When the zirconium-calcium pair (Zr_Al–Ca_Al) in corundum (aluminum oxide) (lowest formation energy configuration for each q) is calculated with hybrid DFT (HSE06) (remark: the supercell may bias an open shell's anisotropy; not checked against measurements), the lowest principal value of the elastic dipole tensor for q = -1, E_F = E_VBM (positive = expansive) is 24.5 eV, the second-largest principal value of the elastic dipole tensor P_ij at q = -1 with the Fermi level at the valence band edge (positive sign for expansion) is 49.2 eV and the highest elastic dipole principal value for the defect with charge -1, Fermi level at the top of the valence band (expansion positive) is 49.2 eV.